First-principles data

## WCo2Ni [P4/mmm]
r²SCAN+rVV10 results
ΔH_f: 0.11 eV/atom

## Cu2CdSiSe4 [I-42m]
SCAN results
remark: doubtful: it includes the strain energy of another functional's geometry
ΔH_f: -0.43 eV/atom

## Rb2BaPtO4 [I-4m2]
AM05 results
ΔH_f: -1.47 eV/atom

## In4SbP3 [Cm]
PBEsol results
ΔH_f: -0.13 eV/atom

## VTiSi [P4/nmm]
r²SCAN results
ΔH_f: -0.41 eV/atom

## Pd5GaSe [P4/mmm]
vdW-DF3-opt1 results
remark: doubtful: it includes the strain energy of another functional's geometry
ΔH_f: -0.35 eV/atom

## HfZrGe2O8 [Cmmm]
PBEsol results
ΔH_f: -2.54 eV/atom

## B2S2Te9 [C2]
PBEsol results
remark: doubtful: it includes the strain energy of another functional's geometry
ΔH_f: 0.27 eV/atom

## CaZn3Ge [I4mm]
vdW-DF-cx results
remark: doubtful: it includes the strain energy of another functional's geometry
ΔH_f: -0.36 eV/atom

## Ti6Al2N [P-3m1]
r²SCAN results
ΔH_f: -0.73 eV/atom

## Pd9InSn2 [P-3m1]
revTPSS results
remark: doubtful: it includes the strain energy of another functional's geometry
ΔH_f: -0.56 eV/atom

## Ga5N2PAs2 [R3m]
PBEsol results
ΔH_f: -0.15 eV/atom

## Cd2SnSiBi4 [I-42m]
LDA results
ΔH_f: 0.21 eV/atom

## In2AlAs3 [P-3m1]
PBEsol results
ΔH_f: -0.11 eV/atom

## ZrAuPdAl [F-43m]
r²SCAN results
ΔH_f: -0.72 eV/atom

## ScCuSe2 [P-421m]
GAM results
ΔH_f: -0.70 eV/atom